At the r²SCAN level, the (01-12) facet of Sc4PtAg2In (#166) (Ag-terminated, with Sc beneath) shows a surface formation energy of 1.2 J/m².

According to r²SCAN, the (101) facet of SrAu3Al2 (#62) (Sr-terminated, with 2 Au beneath) has a surface formation energy of 0.9 J/m².

At the r²SCAN level, the (110) surface of PtGe2 (Pnnm) (ending in Ge over Ge and 2 Pt) shows a surface formation energy of 1.0 J/m².

At the r²SCAN level, the (10-10) facet of V3AsTe3 (#176) (Te-terminated, with V beneath) shows a surface formation energy of 0.6 J/m².

At the r2SCAN+rVV10 level, the (01-1) surface of KC6O3NH2Cl2 (P-1) (ending in half a plane of Cl over H) shows a surface formation energy of 0.1 J/m².

According to r²SCAN, the (001) facet of YNi6Si6 (#117) (terminated by a half layer of Y, with 2 Si beneath) has a surface formation energy of 1.6 J/m².

At the r²SCAN level, the (111) facet of BiInO3 (#15) (terminated by a half layer of O, with Bi beneath) shows a surface formation energy of 0.8 J/m².

At the r²SCAN level, the (001) surface of Ba(NO3)Cl (Pnma) (ending in Cl over Ba) shows a surface formation energy of 0.4 J/m².

At the r²SCAN level, the (100) facet of Ba2Cr3As2O2 (#139) (Ba2Cr3As2O2-terminated, with Ba2Cr3As2O2 beneath) shows a surface formation energy of 1.1 J/m².

At the r²SCAN level, the (01-15) facet of Hf2Al4C5 (#166) (Al-terminated, with 2 C beneath) shows a surface formation energy of 1.8 J/m².

At the r²SCAN level, the (110) facet of B2 ZrRu (#221) (ZrRu-terminated, with ZrRu beneath) shows a surface formation energy of 2.3 J/m².

According to r²SCAN, the (021) facet of VS (#63) (terminated by a half layer of S, with a half layer of V, a half layer of S and V beneath) has a surface formation energy of 1.3 J/m².